Computed values

NbNO in I4_1md, no. 109, (110) surface plane, 4.2 Å thick film / MACE-MPA-0 (machine-learned potential) / surface energy γ 1.45 J m⁻²
TaNb2N3 in P-6m2, neutral Ta vacancy, 24-atom cell / PBE / density of electronic states g(E) within roughly 0.4 eV on either side of the Fermi level 0.277 states/eV per atom